When an In atom (bonded to 6 O; to 5 O without the defect; 3.71 Å from the defect) at an O vacancy (charge 0; the missing O was bonded to 3 In; nearest metals In at 1.7 Å, In at 1.8 Å, In at 2.8 Å, In at 3.3 Å and In at 3.7 Å) in amorphous In-Zn oxide (In:Zn = 2:1) is calculated with r²SCAN (remark: not checked against measurements; a learned potential made the glass; with the core hole its sign may differ), the initial-state In 1s binding energy relative to the average for indium in the defect-free film is -0.03 eV and the In 1s binding energy shift in the initial-state approximation, relative to the same atom without the defect is -0.24 eV.